DFT results

When Mg3WPt12 (P4/mmm) is calculated with DFT (LDA) (remark: doubtful: it includes the strain energy of another functional's geometry), the formation energy is -0.5 eV/atom.
We ran PET-OMat-S (machine-learned potential) on GaFe$_7$ (#139) and found that its formation energy is 0.0 eV/atom.
When MnTi$_4$ (#87) is calculated with DFT-PBEsol, the formation energy is -0.1 eV/atom.
We ran DFT-HSE06 on BaSr5ZrO8 (Immm) and found that its formation energy is -3.0 eV/atom.
We ran DFT (LDA) on Ga$_2$SnGeP$_4$ (#42) (remark: doubtful: it includes the strain energy of another functional's geometry) and found that its formation energy is -0.1 eV/atom.
We ran RPA@r2SCAN on CuCsF$_4$ (#123) and found that its formation energy is -2.0 eV/atom.
We ran BLYP on Pb3Cu2Zn2P4 (P-3m1) (remark: doubtful: it includes the strain energy of another functional's geometry) and found that its formation energy is 0.0 eV/atom.
When AlNb$_2$TiC$_2$ (#194) is calculated with DFT-PBEsol, the formation energy is -0.7 eV/atom.
We ran DFT-PBEsol on Ti$_4$MoN$_5$ (#139) and found that its formation energy is -1.6 eV/atom.
When NiIrPtSi$_3$ (#6) is calculated with DFT-PBEsol, the formation energy is -0.6 eV/atom.
We ran DFT-HSE06 on BeZnGe2N4 (Ama2) (remark: doubtful: two programs disagree under PBEsol) and found that its formation energy is -0.4 eV/atom.
We ran DFT-PBEsol on NbCaNO$_2$ (#140) and found that its formation energy is -2.4 eV/atom.